First-principles data

According to r2SCAN+rVV10, Ta8Mo4SbSe23 (Cm) has a net magnetization of 0.00 Bohr magnetons per atom.
According to r2SCAN+rVV10, PtAu2 (P-3m1) has an enthalpy of formation of 0.01 eV atom⁻¹.
At the r2SCAN, with faces that a learned potential relaxed and DFT didn't level, Laves phase Mg2Cu3Si (face: (0 0 1)) shows a formation energy of a 5 nm nanoparticle from MLIP-relaxed slabs (no DFT relaxation) of -0.084 eV atom⁻¹.
According to r2SCAN meta-GGA, Ca2AlSbO6(11-20) surface (R-3) has a surface formation energy of 1.54 J/m².
At the r2SCAN meta-GGA level, the (11-20) surface of Mg9Ge2S8 (R3m) shows a surface formation energy of 0.69 J/m².
At the r2SCAN meta-GGA level, Sc2Hf3MoN6 (C2/m) shows an enthalpy of formation of -1.84 eV atom⁻¹.
According to r2SCAN+rVV10, OsCl3 (P6_3/mcm) has a theoretical density of 5.50 g/cm³, a decomposition energy (negative if stable) of 64 meV/atom, an atomization energy per atom of 3.70 eV atom⁻¹ and an electronic DOS g(EF) of 0.62 per eV per atom. When OsCl3 (phase not stated) is measured, the density is 5.3 g/cm³.
According to HSE06 hybrid DFT, ordered Hf0.5Ti0.5O2 (I4_1/a) has a calculated minimum direct energy gap of 5.12 eV and a calculated band gap with SOC of 4.97 eV. Experiment gives Hf0.5Ti0.5O2 (orthorhombic, Pbcn) an optical gap of 3.42 eV (nanostructure, nanocrystalline sputtered film, allowed indirect transition, optical transmission).
At the r2SCAN+rVV10 level, chalcopyrite CuInTe2 shows a theoretical density of 6.04 g/cm³, a decomposition energy (negative if stable) of -27 meV/atom and an atomization energy per atom of 3.28 eV atom⁻¹. Experimentally, CuInTe2 (I-42d) has a density of 6.1 g/cm³ (chalcopyrite) and a cohesive energy of 2.78 eV per atom (heat of atomization).
At the the Bethe-Salpeter equation (on r2SCAN's bands) level, BaZn3(NH2)3ClF4 (P1) shows an Eb^BSE (lowest singlet exciton) of 0.828 eV, an energy of the first bright exciton relative to the lowest singlet exciton of 0.000 meV, an energy difference ΔE between the first non-dark singlet state and the lowest singlet state of 0.000 meV, a total oscillator strength per unit volume of the lowest-energy bright exciton of 0.63 per nm³, an oscillator strength of the first bright exciton along its strongest polarization direction of 1.9 per nm³ and an exciton singlet–triplet splitting of 313.2 meV.
According to HSE06 hybrid DFT, SrAu2TiO4 (C2/c) has a calculated band gap of 2.60 eV.
According to r2SCAN meta-GGA, CaFe3Ni2 (P6/mmm) has an atomic volume of 14.7 Å3/atom.
At the r2SCAN meta-GGA level, TmLu3Al8 (R3m) shows an electron-phonon resistivity at 300 K of 22.9 μΩ-cm.
At the r2SCAN, against HSE06's band edges level, the point defect Cu(i) in ordered Hf0.75Ti0.25O2 (P-1) shows a defect donor level below the conduction band edge of 0.67 eV and a deepest defect energy level (above the VBM or below the CBM, whichever is closer) of 2.24 eV.
At the r2SCAN+rVV10 level, Pd2CuAg (P4/mmm) shows a net magnetization of 0.00 Bohr magnetons per atom.
At the r2SCAN+rVV10 level, Tl4HfSe4 (P-1) shows a compression modulus of 25 GPa.